First-principles data

We ran r2SCAN ΔSCF on r2SCAN+rVV10 geometries on a surface Ir atom (bonded to 9 Ir, and to Hf of the adsorbate; level with the adsorbate-free surface's top heavy atom; one of 2 alike) beside intact adsorbed Hf(NEtMe)4 on Ir(111) (clean surface) (surface coverage 0.63 nm⁻²) (remark: its lab check passed, but had no case like this) and found that its core-level Ir 4f7/2 binding energy (from the Fermi level, calibrated to one measured line) is 60.24 eV, its core-level Ir 4f7/2 binding-energy shift (relative to the substrate's own line) is -0.57 eV, its initial-state part of the Ir 4f7/2 shift (relative to the substrate's own line) is -0.64 eV and its final-state (screening) part of the Ir 4f7/2 shift (relative to the substrate's own line) is 0.07 eV.